Ca3MgIn12 in P4/mmm was studied in r2SCAN, where its enthalpy of formation equals -0.33 eV atom⁻¹.
hexagonal Nb1 S4 Ta1 in P-6m2, hexagonal was studied in r²SCAN+rVV10, where its enthalpy of formation equals -1.22 eV atom⁻¹.
tetragonal Br8 Cl2 Sr5 in P4/n, tetragonal was studied in r²SCAN+rVV10, where its enthalpy of formation equals -2.54 eV atom⁻¹.
Within r2SCAN, rhombohedral Au3 F12 Y1 in R-3c, rhombohedral is found to have an enthalpy of formation of -2.00 eV atom⁻¹.